Calculated properties

Crystal; Space group; Case; Functional; Remark; Result
(120)-oriented BNO4 surface; Pbcm; -; r²SCAN+rVV10; -; surface energy σ 0.2 J/m^2
TiTeF8; Pnma; -; r²SCAN+rVV10; -; magnetic moment 0.0 μB per atom
cobalt palladium sulfide Co4Pd12S7; I-43m; -; r2SCAN; -; "density 8.30 g/cm^3; E_hull (compound itself excluded from the hull) 55 meV atom⁻¹; cohesive energy (E_coh) 4.13 eV/atom; DOS(EF) 0.35 per eV per atom"
calcium zirconium oxide Ca2ZrO3; Pm; -; r2SCAN; -; calculated energy gap 0.0 eV
strontium bismuth oxide Sr4BiO7; P21; -; r2SCAN; the magnetic order is undecided; "largest local moment 0.80 μB; saturation magnetization 0.06 T; energy gain of the FM state over the most stable alternative spin configuration 0.0 meV per magnetic atom"
manganese selenide Mn7Se8; C2/m; -; PBEsol; -; "shear modulus μ 33 GPa; Young's modulus E 82 GPa"
rhenium silicide Re2Si; Fddd; -; r2SCAN; -; calculated energy gap 0.0 eV
scandium vanadium oxide ScVO3; P63mc; -; r²SCAN+U; -; formation energy per atom -3.1 eV/atom
Mg2WFe intermetallic; F-43m; -; r2SCAN; -; formation energy per atom 0.5 eV/atom
zirconium nitride Zr6N7; Cmcm; -; r2SCAN; -; magnetic moment 0.0 μB per atom
LiScGeS4; P4122; -; r²SCAN+rVV10; -; calculated energy gap 1.4 eV
vanadium nickel silicide VNiSi; P-62m; -; r2SCAN; -; formation energy per atom -0.6 eV/atom
calcium copper technetium oxide CaCu3Tc4O12; Im-3; -; r²SCAN+U+rVV10; -; calculated smallest valence-to-conduction band separation at the same k-point 0.86 eV
RhOCl; P63mc; -; r2SCAN; -; "density 5.58 g/cm^3; E_hull (compound itself excluded from the hull) 283 meV atom⁻¹; cohesive energy (E_coh) 3.80 eV/atom"
palladium gallium fluoride PdGaF7; C2; -; r²SCAN+rVV10; -; "density 4.95 g/cm^3; E_hull (compound itself excluded from the hull) 15 meV atom⁻¹; cohesive energy (E_coh) 3.59 eV/atom"
Ti3MoFe4 intermetallic; Im-3m; -; r2SCAN; -; "density 7.09 g/cm^3; E_hull (compound itself excluded from the hull) 118 meV atom⁻¹; cohesive energy (E_coh) 4.88 eV/atom; DOS(EF) 0.71 per eV per atom"
Sc2CS; R-3m; -; r2SCAN; -; mean atomic volume 15 Å³ per atom
PtHg intermetallic; C2/m; -; r2SCAN; -; magnetic moment 0.0 μB per atom
Be4P2Te; P42/nmc; -; r²SCAN+rVV10; -; "shear modulus μ 63 GPa; Young's modulus E 151 GPa"
Sr2Th4H13; Pmmm; -; the RPA on the volume (on r²SCAN's orbitals); -; volume in the random-phase approximation 13.07 Å³ per atom
molybdenum sulfide Mo5S12; P622; -; rev-vdW-DF2; -; "density 2.72 g/cm^3; E_hull (compound itself excluded from the hull) 488 meV atom⁻¹"
(10-1)-oriented CuMoO4-III surface; P-1; -; r2SCAN; -; surface energy σ 0.6 J/m^2
cobalt platinum germanide Co11Pt4Ge; I4/mmm; double counting: fixed, bands: r2scan, kelvin: 600; r²SCAN+DMFT at 600 K with a fixed double counting, paramagnetic; -; "paramagnetic DMFT band gap 0.0 eV; maximum persistent local magnetic moment along one axis in the paramagnetic state (DMFT) 0.96 μB; maximum DMFT instantaneous local moment √⟨m_z²⟩ 1.65 μB"
Ti4MnGaAl2 intermetallic; P4/mmm; -; r2SCAN; -; "shear modulus μ 57 GPa; Young's modulus E 145 GPa"